DFT results

HSE06 run on cubic diamond (C), Si-vacancy complex (SiC–VC), net magnetization 1 μB (q = +1), 2 μB (q = 0) (remark: such energies were too low in their lab check) finished: vertical emission energy if radiative (electron capture at charge +1) = 5.13 eV, vertical photoionization energy (electron release from charge 0) = 5.28 eV, vertical photoionization energy (hole release from charge +1) = 0.16 eV
r2SCAN-D4/SMD//B3LYP-D4 run on Si–Ge bond oxidation by peracetic acid in water (SiF3–Ge(GeH3)3 cluster model of SiGe), multistep oxidation in 1 M etchant with 3 extra explicit solvent waters (remark: this method missed its lab check; ωB97M-V's barriers for Ge and SiGe are far above those from measured etch rates) finished: Gibbs energy barrier at 25 °C (largest rise from the reactants or any minimum reached first) = 43.0 kJ/mol, log10 of the Eyring rate per bond in s⁻¹ (25 °C, 1 mol/L of etchant) = 5.3
PBEsol with a finer k-mesh on r2SCAN+rVV10 geometries run on short-circuited W(110)/HfO2(001)/W(110) capacitor with a polar Pca2_1 film, 8 cation planes thick, bcc W strained to fit the film, abrupt single-domain model, polarization counted from cubic fluorite, with 1/2 O added and 1/2 H added for each outermost cation at its top interface, at the top electrode (remark: the same calculation in r2SCAN+rVV10 missed its lab check; includes any change in the interface's bonding) finished: change in the electron barrier on polarization switching (pointing away from the electrode minus toward it) = -0.07 eV
r2SCAN run on titanium silicide TiSi2 in P6222, mode I cleavage on (01-12), C40 type, interplanar gap 0.44 Å at the cut, outermost layers holding 1 and 2 Si atoms per cell on the two faces (remark: r2SCAN probably overstates the clean faces' magnetism) finished: traction (at a rigid opening of 1.4 Å) = 16.6 GPa, traction (at a rigid opening of 1.9 Å) = 7.95 GPa, traction (at a rigid opening of 2.6 Å) = 3.24 GPa, traction (at a rigid opening of 3.6 Å) = 1.14 GPa
LAK on r2SCAN geometries run on amorphous In-Ga-Zn-O (In:Ga:Zn = 3:1:1), H atom (neighbours In at 2.02 Å (which has 5 O), In at 2.11 Å (4 O); nearest O at 2.67 and 2.74 Å) at an O vacancy holding one H (charge -1; as H on metal; the missing O was bonded to 4 In; nearest metals In at 2.2 Å, In at 2.3 Å, In at 2.5 Å, In at 2.6 Å and Ga at 3.5 Å) (remark: such values missed their lab check, which had only other elements; a learned potential made the glass; it may ionize in a larger cell; metals trap two of the electrons, and in HSE06 such forms are almost never as stable as charge +1) finished: quadrupole coupling C_Q of ²H = -0.022 MHz, field-gradient asymmetry η = 0.81
HSE06 run on monoclinic ZrO2 in P21/c, Cl on O's site next to Sr on Zr's site, charge -2, spin 1/2, on the O site with 3 Zr at a mean 2.09 Å, about C1 symmetry, nucleus: Zr with 6 O at 2.03 to 2.30 Å and 1 Cl at 2.49 Å, with the most spin (remark: hardly checked against measurements for such a metal; much of the isotropic part may be the PAW potential's error; the isotropic part is numerically unsure by about 3 MHz; the orbital term is left out, and may be large; the isotropic part lacks core polarization) finished: isotropic ⁹¹Zr hyperfine coupling a = 56.3 MHz
HISS run on regular As-As bond with added H and F near the interface of Al2O3 on As-terminated In0.5Ga0.5As(001), 1.2 Å beneath the top (001) surface of In0.5Ga0.5As, As-terminated, in contact with Al2O3, interface 1 (remark: one site in one model; includes a wider rearrangement of the stack; not checked against measurements) finished: passivation reaction energy (negative if exothermic) exchanging atoms with H2 molecules and F2 molecules (Fermi level at mid-gap of In0.5Ga0.5As) = -4.89 eV, passivation reaction energy (negative if exothermic) from HF (Fermi level at mid-gap of In0.5Ga0.5As) = -1.85 eV
r2SCAN molecular dynamics run on pristine W(110) after an uptake of 7.1 F atoms nm⁻², recoil ejection of WF2 from the surface, recoil of 12.25 eV along the outward normal given to the entire WF2 group with the ligands it shares with neighbours, 10 W–W and 3 F–W surface bonds, W 1.55 Å beneath the top atom, cell area 0.85 nm², 0 K, one trajectory finished: force pulling the WF2 back (at 184.49 fs) = 1.81 eV/Å, force pulling the WF2 back (at 236.79 fs) = 0.43 eV/Å, force pulling the WF2 back (at 302.17 fs) = 0.09 eV/Å
r2SCAN run on amorphous Ga-Zn oxide (Ga:Zn = 5:1), O atom (bonded to 3 Ga; 2.65 Å from the defect) at an O vacancy holding one H (charge +1; as H on metal; the missing O was bonded to 3 Ga and 1 Zn; nearest metals Ga at 1.7 Å, Ga at 2.1 Å, Ga at 2.3 Å, Zn at 2.8 Å and Ga at 3.5 Å) (remark: such values missed their lab check; a learned potential made the glass) finished: quadrupole coupling C_Q of ¹⁷O = 5.77 MHz, field-gradient asymmetry η = 0.31
HSE06 run on hafnium oxide HfO2 in P42/nmc, vanadium-for-Hf substitution (remark: this charge state isn't settled) finished: distance from the V atom to its nearest neighbour, O (charge -2) = 2.13 Å, displacement of the V atom from the lattice site (charge -2) = 0.30 Å, distance from the V atom to its nearest neighbour, O (charge -3) = 2.04 Å, displacement of the V atom from the lattice site (charge -3) = 0.26 Å, distance from the V atom to its nearest neighbour, O (charge -4) = 2.04 Å, displacement of the V atom from the lattice site (charge -4) = 0.88 Å
rev-vdW-DF2 run on Pt(cyclo[CCHCHCHCH])(CH3)3 on Pt(111) (remark: an adsorbate's ring lies on the surface, and has nearly left its metal; a pose with a barely broken bond is lower; some starts fell apart, so it may be short-lived) finished: shortest bond from adsorbate Pt to surface Pt = 2.68 Å, shortest bond from adsorbate C to surface Pt = 2.06 Å, longest Pt-C bond length within the adsorbate = 2.20 Å, longest C-C bond length within the adsorbate = 1.51 Å
r2SCAN+rVV10 run on vitreous Al3O3N, reaction Al-O + HBr → Al-Br + H-O of one molecule with one Al-O bond, cleavage of one 1.95 Å bond selected for a low-lying TS, attacked Al coordinated to 4 O and 1 N, departing O to 3 Al at 109° and 138° relative to the cleaved bond (remark: this method missed its lab check on reaction energies; a learned potential made the glass; other bonds change too; the search is unsure in glasses with a metal; the molecule falls apart with no barrier) finished: reaction energy (from the free gas and the empty glass, negative if favourable) = 1.27 eV
r2SCAN run on one H bound in an O vacancy of amorphous InGaSnZnO (atomic ratio In:Ga:Sn:Zn = 2:1:1:2), q = 0, d(H–Zn) = 1.84 Å, d(H–In) = 1.91 Å, d_min(H···O) = 2.77 Å (remark: a learned potential made the glass) finished: Bader charge of H = -0.42 e
r2SCAN run on amorphous InGaZnO4 (cooled at 3 K/ps), O atom (bonded to 1 In and 3 Zn; 3.33 Å from the defect) at interstitial H (charge -1; as H on metal; nearest metals Ga at 1.8 Å, In at 1.9 Å, Ga at 2.6 Å, In at 2.8 Å and Zn at 3.5 Å) (remark: such values missed their lab check; a learned potential made the glass; usually not the lowest form at this charge; includes a lasting rearrangement of the glass) finished: quadrupole coupling C_Q of ¹⁷O = -3.36 MHz, field-gradient asymmetry η = 0.66
transition-state theory with Eckart tunneling on ωB97M-V//ωB97X-D3(BJ) run on the gas-phase ligand exchange Ta((CH3)3CN)(N(CH3)2)3 + SiH2I2 → Ta((CH3)3CN)(N(CH3)2)2I + SiH2IN(CH3)2 (remark: not checked against measurements; a far lower saddle may exist; overstated, as the saddle lies below the reactants) finished: log10 of the rate constant in cm³ molecule⁻¹ s⁻¹ (100 °C, high-pressure limit) = -15.1, log10 of the rate constant in cm³ molecule⁻¹ s⁻¹ (200 °C, high-pressure limit) = -15.6, log10 of the rate constant in cm³ molecule⁻¹ s⁻¹ (300 °C, high-pressure limit) = -15.8, log10 of the rate constant in cm³ molecule⁻¹ s⁻¹ (400 °C, high-pressure limit) = -16.0
ωB97X-D3(BJ) run on gas-phase oxidative-addition pathway from NiCl2 + SiHCl3 to NiH(SiCl3)Cl2 (remark: a species has a lower, rearranged form; a species has a lower isomer; a species is a high-lying quintet, not what would really form) finished: Si-H distance (broken bond, in the product) = 3.70 Å, Si-H Mayer bond order (broken bond, in the product) = 0.00, Ni-Si distance (new bond in the product) = 2.82 Å, Ni-Si Mayer bond order (new bond in the product) = 0.28, Ni-H distance (new bond in the product) = 1.68 Å, Ni-H Mayer bond order (new bond in the product) = 0.57
r2SCAN+rVV10 run on layered hexagonal (held flat) GaN with Zn on 37.5% of the cation sites and W on 12.5% of the cation sites, stress-free, one quasi-random Ga24Zn18W6N48 cell (remark: the same calculation in HSE06 missed its lab check; an electronic state is unsure; a structure has almost no gap, so the k-mesh may be too coarse) finished: calculated band gap (counting any defect levels) = 0.00 eV
r2SCAN+rVV10 on rev-vdW-DF2 geometries run on bare (101) surface of anatase TiO2, ordered monolayer of the phosphonic acid C7H9O3P (R-PO(OH)2 → RPO3H* + H*, R = benzyl, H* on a surface anion), grafting density 5.17 molecules/nm², 2 per simulation cell (remark: not checked against measurements; protons moved, so the layer isn't quite the equation's product) finished: reaction energy per molecule (from the uncoated surface and the gas, negative if favourable) = -2.21 eV
r2SCAN molecular dynamics run on amorphous SiO2 with 2.1 OSiMe3 and 2.1 OH groups per nm², one impact of a neutral 50 eV Ar atom, normally incident, aimed 1.65 Å from H at height 1.5 Å and 0.92 Å from O at depth 1.2 Å, substrate temperature 0 K, depths relative to the highest substrate atom, negative above it (remark: the total energy wasn't well conserved; one trajectory, not a mean; a learned potential made the glass) finished: kinetic energy of the projectile (at 26.2 fs) = 41.31 eV, kinetic energy of the projectile (at 29.8 fs) = 32.89 eV, kinetic energy of the projectile (at 73.1 fs) = 12.48 eV, kinetic energy of the projectile (at 162.6 fs) = 3.93 eV, kinetic energy of the projectile (at 278.9 fs) = 3.10 eV, kinetic energy of the projectile (at 393.7 fs) = 3.08 eV
HSE06 run on C on Si's site with added H near the interface of nitrided SiO2 on 4H-SiC(11-20), Δz = 2.3 Å into 4H-SiC from interface 1 (remark: one site in one model; the passivant doesn't stay bonded at the defect; not checked against measurements) finished: passivation reaction energy (negative if exothermic) exchanging atoms with H2 molecules (Fermi level at mid-gap of 4H-SiC) = -0.25 eV
harmonic transition-state theory on optB88-vdW//rev-vdW-DF2 run on Cl loss from Si2Cl6* to give SiCl2SiCl3* and Cl* on the Si-terminated (112) facet of tetragonal-phase MoSi2 already carrying 4.8 I adatoms per nm², in-plane cell area 1.24 nm² (remark: the same calculation in rev-vdW-DF2 missed its lab check on clean surfaces' barriers; the barrier may be too high, as the path starts above the reactants' lowest state; the surface itself rearranges; the layer rearranges into a higher form than its reference, and a lower one may exist; may be too fast, as any rise to the separated fragments isn't counted) finished: log10 of the forward rate constant in s⁻¹ (200 °C) = -8.8, log10 of the forward rate constant in s⁻¹ (300 °C) = -5.2, log10 of the forward rate constant in s⁻¹ (400 °C) = -2.7, log10 of the reaction probability per collision from the gas (300 °C, if the layer doesn't block it) = -17.6
transition-state theory on r2SCAN+rVV10 run on vitreous GeSe2, one HCl molecule, bottleneck of one cell, d(center–nearest atom) = 1.69 Å in the unperturbed host, guest–host d_min = 2.20 Å for H···Se (remark: not checked against measurements; a learned potential made the glass; the gas only turns or shifts at the saddle; the barrier is only a lower bound for its path; a lower path may be missing; the top is approximate, as no saddle converged; uncertain by an order of magnitude or more; a real film may be far more permeable) finished: log10 of the permeability in mol/(m s Pa) (that cell's, dilute gas, 200 °C) = -23.6, log10 of the permeability in mol/(m s Pa) (that cell's, dilute gas, 400 °C) = -21.1
BEEF-vdW on rescaled rev-vdW-DF2 geometries run on Ru substituting for one Ni atom at a depth of 4.3 Å in Al-terminated NiAl(100) (remark: the same calculation in rev-vdW-DF2 missed its lab check on pure metals; the clean slab may be magnetic) finished: substitution energy (Ru taken from solid Ru, Ni returned to ferromagnetic solid Ni) = -0.03 eV
rev-vdW-DF2 run on reaction Ru(hfac)2(CO)2* → Ru(CF3C(O)CC(CF3)O)(hfac)(CO)2* + H* on Ru(0001) precovered with 3.8 NH per nm², 1.59 nm² cell, hfac: hexafluoroacetylacetonate (remark: this method missed its lab check on clean surfaces' barriers; any barrier to entering the layer is left out) finished: energy of the transition state relative to the gas-phase reactant = -1.89 eV